[r2SCAN] MoPt2-type WPt2: cell volume per atom = 15 Å3/atom
[r2SCAN] BaCaGe (barium calcium germanide) (Pnma), (001) face: surface energy σ = 0.6 J m⁻²